Task: estimate the HSE06 on r2SCAN+rVV10 geometries result for a B1-MgO/B1-ZnO (001) superlattice (2 and 1 cation planes in turn, stress-free) (remark: not checked against measurements).
Answer: ΔE vs. 0.667 rocksalt MgO + 0.333 wurtzite ZnO 83.9 meV per formula unit